compound & case & theory & remark & result \\
\hline
a free-standing (001) film of 6 cation layers cut from antipolar orthorhombic (Pbca) ZrO2 & indexed on a 10.1 × 5.3 × 5.1 Å cell, bare, doped with 2 N for O and 1 O vacancy per 53 Å² cell, dopants in the second cation layer & LDA on r2SCAN+rVV10 geometries & not checked against measurements; includes a lasting rearrangement of the host; includes a move of the O vacancy to the surface & reaction energy for N doping by NH3 with H2O given off 2.609 eV per N; doping-induced shift of the dopant-side vacuum level relative to the far-side vacuum level 0.66 eV \\
a free-standing (001) film of 6 cation layers cut from antipolar orthorhombic (Pbca) Hf0.5Zr0.5O2 & indexed on a 10.0 × 5.2 × 5.1 Å cell, Hf and Zr in alternate planes, bare, doped with 2 N for O and 1 O vacancy per 53 Å² cell, dopants in the second cation layer & PBEsol on r2SCAN+rVV10 geometries & not checked against measurements; includes a lasting rearrangement of the host; includes a move of the O vacancy to the surface & reaction energy for N doping by NH3 with H2O given off 2.375 eV per N; doping-induced shift of the dopant-side vacuum level relative to the far-side vacuum level 0.53 eV \\
unsupported 6-cation-layer slab model of the rutile (P42/mnm) TiO2 (110) surface & 2×1 cell, bare, doped with 2 N for O and 1 O vacancy per 38 Å² cell, dopants in the middle layers & PBEsol on r2SCAN+rVV10 geometries & not checked against measurements & reaction energy for N doping by NH3 with H2O given off 2.626 eV per N; unsigned change in vacuum-level step relative to the undoped film 0.19 eV \\